When an O atom (of a hydroxyl; neighbours Ga at 2.06 Å (which has 6 O), Zn at 2.07 Å (4 O), Ga at 2.25 Å (5 O); H at 0.971 Å; 0.97 Å from the defect) at interstitial H (charge +1; as a hydroxyl; nearest metals Ga at 2.3 Å, Zn at 2.3 Å, Ga at 2.6 Å, Ga at 2.7 Å and Ga at 2.8 Å) in Ga-Zn-O in the amorphous phase (Ga:Zn at. ratio 5:1) is calculated with LAK with a full core hole on r²SCAN geometries (remark: such values missed their lab check; a learned potential made the glass; includes a lasting rearrangement of the glass), the defect-induced shift of the same atom's O K-edge onset is 0.99 eV and the O K-edge NEXAFS centroid shift referenced to the same atom without the defect is 0.73 eV.
We ran r²SCAN with half a core hole on an O atom (of a hydroxyl; neighbours Zn at 1.95 Å (which has 4 O), Zn at 1.99 Å (4 O), Zn at 2.04 Å (4 O); H at 1.030 Å; 1.03 Å from the defect) at interstitial H (charge +1; as a hydroxyl; nearest metals Zn at 2.4 Å, Zn at 2.6 Å, Zn at 2.6 Å, Zn at 2.6 Å and Zn at 2.7 Å) in In-Zn-O in the amorphous phase (In:Zn at. ratio 1:2) (remark: such values missed their lab check; a learned potential made the glass; the structure isn't a minimum in HSE06) and found that its defect-induced shift of the same atom's O K-edge onset is 1.50 eV and its O K-edge NEXAFS centroid shift referenced to the same atom without the defect is 1.52 eV.
We ran r²SCAN with a full core hole on an O atom (neighbours Ga at 1.82 Å (which has 4 O), Zn at 1.99 Å (4 O), In at 2.09 Å (5 O); 2.85 Å from the defect) at an O vacancy (charge +2; the missing O was bonded to 2 In and 1 Ga; nearest metals In at 2.2 Å, Ga at 2.9 Å, Zn at 3.2 Å, In at 3.4 Å and Ga at 3.8 Å) in amorphous indium gallium zinc oxide with an atomic ratio of In:Ga:Zn = 2:1:1 (remark: such values missed their lab check; a learned potential made the glass) and found that its defect-induced shift of the same atom's O K-edge onset is -0.57 eV and its O K-edge NEXAFS centroid shift referenced to the same atom without the defect is 0.01 eV.
We ran r²SCAN with half a core hole on an O atom (neighbours Ga at 1.87 Å (which has 4 O), Zn at 1.88 Å (3 O), In at 2.07 Å (5 O); 3.83 Å from the defect) at an O vacancy (charge 0; the missing O was bonded to 2 In, 1 Ga and 1 Zn; nearest metals In at 1.8 Å, Zn at 1.9 Å, In at 2.3 Å, Zn at 3.2 Å and Ga at 3.2 Å) in amorphous indium gallium zinc oxide with an atomic ratio of In:Ga:Zn = 1:3:2 (remark: such values missed their lab check; a learned potential made the glass; includes a lasting rearrangement of the glass) and found that its defect-induced shift of the same atom's O K-edge onset is -0.28 eV and its O K-edge NEXAFS centroid shift referenced to the same atom without the defect is 0.31 eV.
We ran r²SCAN with half a core hole on an O atom (of a hydroxyl; neighbours Zn at 1.99 Å (which has 4 O), In at 2.15 Å (6 O); H at 0.986 Å; 0.99 Å from the defect) at interstitial H (charge +1; as a hydroxyl; nearest metals Zn at 2.3 Å, Zn at 2.5 Å, In at 2.7 Å, Ga at 2.9 Å and Ga at 3.0 Å) in amorphous indium gallium zinc oxide with an atomic ratio of In:Ga:Zn = 2:2:1 (remark: such values missed their lab check; a learned potential made the glass; includes a lasting rearrangement of the glass) and found that its defect-induced shift of the same atom's O K-edge onset is 1.39 eV and its O K-edge NEXAFS centroid shift referenced to the same atom without the defect is 1.49 eV.
When an O atom (neighbours In at 2.16 Å (which has 5 O), In at 2.16 Å (5 O), In at 2.26 Å (5 O), In at 2.27 Å (6 O); 2.71 Å from the defect) at an O vacancy (charge +2; the missing O was bonded to 3 In; nearest metals In at 2.1 Å, In at 2.3 Å, In at 2.4 Å, In at 3.0 Å and In at 3.2 Å) in amorphous In-Ga-Zn oxide (In:Ga:Zn = 5:1:6) is calculated with r²SCAN with a full core hole (remark: such values missed their lab check; a learned potential made the glass), the defect-induced shift of the same atom's O K-edge onset is -0.73 eV and the O K-edge NEXAFS centroid shift referenced to the same atom without the defect is 0.17 eV.
When an O atom (neighbours Zn at 1.96 Å (which has 4 O), Zn at 2.01 Å (4 O), Zn at 2.04 Å (4 O), In at 2.17 Å (3 O); 2.91 Å from the defect) at an O vacancy (charge 0; the missing O was bonded to 2 In and 2 Zn; nearest metals In at 1.7 Å, Zn at 1.9 Å, Zn at 2.1 Å, In at 2.9 Å and Zn at 3.2 Å) in In-Zn-O in the amorphous phase (In:Zn at. ratio 1:5) is calculated with LAK with a full core hole on r²SCAN geometries (remark: such values missed their lab check; a learned potential made the glass; it may ionize in a larger cell), the defect-induced shift of the same atom's O K-edge onset is -0.18 eV and the O K-edge NEXAFS centroid shift referenced to the same atom without the defect is 0.12 eV.
We ran r²SCAN with a full core hole on an O atom (of a hydroxyl; neighbours Ga at 1.98 Å (which has 5 O), In at 2.03 Å (4 O); H at 0.990 Å; 0.99 Å from the defect) at interstitial H (charge +1; as a hydroxyl; nearest metals In at 2.4 Å, Ga at 2.4 Å, Ga at 2.5 Å, In at 2.6 Å and In at 3.8 Å) in In-Ga-O in the amorphous phase (In:Ga at. ratio 1:1) (remark: such values missed their lab check; a learned potential made the glass) and found that its defect-induced shift of the same atom's O K-edge onset is 1.64 eV and its O K-edge NEXAFS centroid shift referenced to the same atom without the defect is 1.00 eV.